Computed values

With PBEsol+D3, we obtain for a neutral Pb vacancy (VPb) in a sheet of lead zinc telluride (PbZnTe2) (36-atom cell) a net spin moment of the cell of 1.943 μB and a largest spin moment on one atom of 0.445 μB. Calculations on cubic titanium rhodium boride (Ti2Rh6B) (Fm-3m) with HSE yield a theoretical band gap of 0.00 eV. With MS-B86bl, we obtain for ZrIrAs (P31m) (remark: doubtful: the average over energy may be far from the value at the Fermi level itself, and can even change the other way) a density of states within about 0.4 eV of the Fermi level of 0.587 states/eV per atom. Calculations on the (110) face of cubic magnesium gold antimonide (MgAuSb) (F-43m) (13.7 Å film) with v2-sregTM yield a work function of 4.03 eV.